Within HSE, RbGaC2O6 in R-3 (fixed RbAlC2O6 cell) is found to have a theoretical smallest direct gap of 6.694 eV.